First-principles data

Pd_Al defect in the topmost plane of the Al-terminated (110) surface of Al3Ta by rev-vdW-DF2 => perpendicular height of palladium measured from the outermost atoms of the clean surface -0.04 Å, off-site displacement of Pd 0.04 Å, Pd–Al NN distance 2.53 Å, Pd–Ta NN distance 2.88 Å, q_Bader(Pd) -1.61 e, maximum host-atom displacement 0.12 Å
S-substituted Si3Ge (P-4m2, 2.08% of Si atoms replaced, dopant density 7.5×10²⁰ cm⁻³), ordered alloy host, neutral dopants in a periodic supercell, site with 2 Si and 2 Ge neighbors, lattice fixed at undoped r2SCAN values, C2v site, without spin-orbit coupling by TASK on r²SCAN geometries (remark: not checked against measurements; another form is close in energy, and other methods may prefer it; its carriers are neither clearly free nor bound) => Ec(0.33 of Γ→Z) − E_CBM in the undoped host 0.254 eV
alpha-quartz SiO2 [P3221], S on O's site next to interstitial O, charge +1, spin 1/2, about C1 symmetry, nucleus: O with 2 Si at 1.59 to 1.63 Å, 2.93 Å from the atom with the most spin by r²SCAN on HSE06 geometries (remark: in a test radical the isotropic part was over 25% off the all-electron value) => isotropic ¹⁷O hyperfine constant A_iso -2.70 MHz, anisotropic ¹⁷O hyperfine coupling constant b (A∥ = a + 2b) -3.04 MHz
gas-phase abstraction W((CH3)3CN)2(N(CH3)2)2 + H → W((CH3)3CN)2(CH3NCH2)(N(CH3)2) + H2 by r²SCAN-D4//ωB97X-D3(BJ) (remark: the same calculation in ωB97M-V missed its lab check on transition metals' reaction enthalpies) => ΔH_rxn at 298 K -73.6 kJ/mol
amorphous InGaZnO4 with 6.9 OH per nm², band of the Si-H stretch of SiH2 bonded to N and O (the lower in wavenumber of 2 such; one mode per cell) at the reacting site before the step O-SiH2(NHtBu)* + H2O → O-SiH2(OH)* + tBuNH2 (earlier: SiH2(NHtBu)2 binds at O-H and loses NHtBu as tBuNH2), 1.2 nm² cell by PBEsol (remark: not checked against measurements; one small patch, and a learned potential made the glass; rough, from few k-points) => integrated IR absorption intensity per cell, summed over both in-plane polarisations 21 km/mol
β-Si3N4(0001) with 6.0 NH2 and 6.0 NH per nm², etch step (*N)2Si(OH)2 + H2O(g) + H2O(g) → (*N)Si(OH)3 + *NH + H2O(g) (H2O breaking the Si-N back bond, with a second H2O as the proton's relay; once the site has reacted with 1 H2O; the site also has a dative bond to *NH2), 1.50 nm² cell by RPBE//r²SCAN+rVV10 (remark: not checked against measurements) => energy change on co-adsorbing the two unreacted molecules (negative means bound) -0.36 eV
bare Rh(111), ordered monolayer of the alkyne C14H26 (R-C≡CH → RCC* + ½ H2, R = dodecyl), 5.36 molecules per nm², 1 per cell by rev-vdW-DF2 (remark: this kind of calculation missed its lab check; such tilts were far too large) => angle between the chain axis and the surface normal 2 deg
indium gallium oxide (amorphous, 2 In per 1 Ga), O atom (bonded to 2 In and 1 Ga; 3.09 Å from the defect) at interstitial H (charge +1; as a hydroxyl; nearest metals Ga at 2.4 Å, In at 2.6 Å, Ga at 2.9 Å, In at 2.9 Å and In at 3.1 Å) by HSE06 on r²SCAN geometries (remark: such values missed their lab check; a learned potential made the glass) => electric quadrupole coupling constant C_Q of the O-17 nucleus 5.39 MHz
Cl adatom on bare TaC(100) by rev-vdW-DF2 (remark: not checked against measurements) => adatom binding energy relative to the free atom (negative = bound) -3.877 eV
gallium zinc oxide (amorphous, 5 Ga per 1 Zn), O atom (bonded to 3 Ga; 3.81 Å from the defect) at an O vacancy holding one H (charge -1; as H on metal; the missing O was bonded to 2 Ga and 2 Zn; nearest metals Zn at 1.6 Å, Ga at 1.8 Å, Ga at 2.1 Å, Zn at 2.2 Å and Ga at 3.2 Å) by LAK on r²SCAN geometries (remark: such values missed their lab check; a learned potential made the glass; metals trap two of the electrons) => electric quadrupole coupling constant C_Q of the O-17 nucleus 5.30 MHz
SiO2/4H-SiC(1-100) interface, C atom (bonded to 3 Si at 1.79 to 1.81 Å; 2.8 Å from the defect's centre; 0.8 Å into the 4H-SiC from the interface) at C on Si's site (charge -1; spin moment 1 μB; 2.3 Å into the 4H-SiC from the interface) in a stack by r²SCAN ΔSCF on HSE06 geometries (remark: atoms' shifts narrowly missed their lab check; one small model of the interface; the mean of any spin-split line) => C 1s CLS vs. the same atom with the defect absent -2.43 eV
h-boron nitride, N-on-B antisite defect, at the measured lattice, charge +1, spin 1/2, about D3h symmetry, nucleus: N with 3 B at 1.42 to 1.46 Å, 2.89 Å from the atom with the most spin, mean of 3 alike by HSE06 => p-orbital spin population in the atom's PAW sphere 0.018 electrons
gallium zinc oxide (amorphous, 1 Ga per 1 Zn), O atom (neighbours Ga at 1.90 Å (which has 4 O), Ga at 1.93 Å (3 O), Zn at 2.06 Å (4 O), Zn at 2.20 Å (4 O); 2.77 Å from the defect) at an O vacancy holding one H (charge +1; as H on metal; the missing O was bonded to 2 Ga and 1 Zn; nearest metals Ga at 1.8 Å, Ga at 2.7 Å, Zn at 3.0 Å, Zn at 3.5 Å and Ga at 3.6 Å) by LAK on r²SCAN geometries (remark: such values missed their lab check; a learned potential made the glass; the sign means little, as η is near 1) => electric quadrupole coupling constant C_Q of the O-17 nucleus -1.64 MHz, asymmetry parameter of the nuclear quadrupole interaction 0.90
the reaction CH2NHC* → CHNHC* + H* on Co/Si-terminated CoSi2(110) by harmonic transition-state theory on r²SCAN+rVV10//rev-vdW-DF2 (remark: the same calculation in rev-vdW-DF2 missed its lab check on barriers) => 200 °C forward rate constant, log10(k/s⁻¹) 9.5, 300 °C forward rate constant, log10(k/s⁻¹) 10.1, 400 °C forward rate constant, log10(k/s⁻¹) 10.6, log10 of the reverse reaction rate per site in s⁻¹ at unit coverages and 300 °C 8.3
gallium zinc oxide (amorphous, 1 Ga per 2 Zn), Ga atom (bonded to 4 O; to 5 O without the defect; 2.38 Å from the defect) at an O vacancy (charge 0; the missing O was bonded to 2 Ga and 1 Zn; nearest metals Zn at 1.5 Å, Ga at 1.9 Å, Ga at 2.4 Å, Ga at 2.9 Å and Zn at 3.2 Å) by r²SCAN (remark: such values missed their lab check; a learned potential made the glass; includes a lasting rearrangement of the glass) => ⁷¹Ga NMR quadrupolar coupling parameter C_Q 30.6 MHz, asymmetry parameter of the nuclear quadrupole interaction 0.12
bare amorphous Al2O3, one impact of a neutral 15 eV Ar atom, incident along the normal, aimed at a point 0.1 Å from the highest atom, which is O, on a line that passes 0.10 Å from O at the top and 1.49 Å from Al 0.5 Å below the top, slab at 0 K by r²SCAN (remark: not checked against measurements; one trajectory, not a mean; a learned potential made the glass) => total-energy difference, final state (relaxed slab, departed species at rest) minus initial state (undisturbed slab, free projectile) 1.88 eV
monoclinic HfO2(-111) hydroxylated to 2.3 bridged and 2.3 terminal OH groups/nm², surface O atom (bonded to Hf, and to Zr of the adsorbate; accepting an H bond from O; level with the adsorbate-free surface's top heavy atom) beside the adsorbed product of the step O-Zr(NMe2)3* + H2O → O-Zr(NMe2)2(OH)* + HNMe2 (earlier: Zr(NMe2)4 binds at O-H and loses NMe2 as HNMe2), surface coverage 0.76 nm⁻² by PBEsol ΔSCF on r²SCAN+rVV10 geometries (remark: its lab check passed, but had no case like this; the product may have lower forms) => EB(O 1s) (adsorbate-free surface E_vac = 0, calibrated to one experimental line) 535.04 eV, XPS chemical shift of O 1s from the substrate component -0.30 eV
clean NiO(100), etch step NF3(g) → F (on 1 Ni) + NF2 (on 1 Ni) (NF3 breaking its N-F bond), cell area 1.38 nm² by r²SCAN+rVV10 (remark: not checked against measurements; a spin crossing wasn't calculated; no Hubbard U) => energy barrier from the adsorbed state 0.31 eV, energy of the transition state relative to the isolated reactants -0.23 eV, Eb,rev 1.05 eV, maximum energy climb along the reaction path, from any state to a later one 0.31 eV
Langmuir–Hinshelwood step acac(a) + HCOOH(a) → Hacac(a) + HCOO(a) over Ir(100), Hacac: acetylacetone (enol), acac: acetylacetonate by r²SCAN+rVV10//rev-vdW-DF2 (remark: not checked against measurements) => ΔEr (each adsorbed species calculated separately) -0.76 eV
amorphous multicomponent oxide with In, Ga and Zn cations in a mole ratio of 1:2:1, O atom (bonded to 1 In, 2 Ga and 1 Zn; 2.91 Å from the defect) at an O vacancy (charge +2; the missing O was bonded to 1 In and 2 Ga; nearest metals In at 2.4 Å, Ga at 2.4 Å, Zn at 2.7 Å, Zn at 2.8 Å and Zn at 3.0 Å) by HSE06 on r²SCAN geometries (remark: such values missed their lab check; a learned potential made the glass) => electric quadrupole coupling constant C_Q of the O-17 nucleus 1.50 MHz
amorphous multicomponent oxide with In, Ga and Zn cations in a mole ratio of 3:1:1, Ga atom (with a share of the trapped electrons; neighbours O at 1.89, 1.89 and 1.93 Å; nearest metal Ga at 2.45 Å; 4.5 Å from the defect) at interstitial H (charge -1; as a hydroxyl; nearest metals Zn at 2.5 Å, In at 2.6 Å, In at 2.6 Å, Ga at 2.6 Å and In at 2.9 Å) by r²SCAN (remark: not checked against measurements; a learned potential made the glass; metals trap two of the electrons, and in HSE06 such forms are almost never as stable as charge +1; includes a lasting rearrangement of the glass; without the cell's charged background, about 0.2 eV higher per unit of positive charge; with the core hole its sign may differ) => initial-state contribution to the Ga 1s binding energy shift from the average over Ga atoms in the defect-free film 0.04 eV, change in the atom's initial-state Ga 1s binding energy on introducing the defect 0.12 eV
the gas-phase dissociative electron attachment e⁻ + Sb(SiMe3)Cl2 → SbCl2⁻ + SiMe3 by PBE0-D3(BJ)//ωB97X-D3(BJ) (remark: not checked against measurements; a ground state's spin is unsure) => 0 K thermochemical threshold energy 0.74 eV
amorphous In-Ga-Zn oxide (In:Ga:Zn = 1:1:2), O atom (of a hydroxyl; neighbours Zn at 1.96 Å (which has 4 O), Zn at 2.00 Å (5 O), In at 2.29 Å (6 O); H at 1.020 Å; 1.02 Å from the defect) at interstitial H (charge +1; as a hydroxyl; nearest metals Zn at 2.4 Å, Zn at 2.4 Å, Zn at 2.5 Å, In at 2.7 Å and Zn at 2.8 Å), 1 eV broadening, energy scale calibrated to ZnO's measured peak by r²SCAN with half a core hole (remark: such values missed their lab check; a learned potential made the glass; includes a lasting rearrangement of the glass) => photon energy at which the O K-edge absorption cross section first reaches 0.25 Mb 533.20 eV, O K-edge XAS centroid (528–548 eV) 540.37 eV, 1st peak energy in O K-XANES (of 2 peaks) 535.3 eV, O K-edge photoabsorption peak location (no. 2 of 2) 541.2 eV
(2×2)-O_hcp/Ru(0001) at θ_O = 0.25, C atom (in C8H20N2Si; bonded to 3 H and C; C-C 1.53 Å; one of 5 alike) of reacted SiH2(NHtBu)2 (split into C8H20N2Si (on O and Ru) and 2 × H (on Ru)), surface coverage 0.57 nm⁻² by r²SCAN+rVV10 (remark: other products may be lower) => r(C-H) 1.09 Å, z − z(top heavy atom of the adsorbate-free surface) 3.2 Å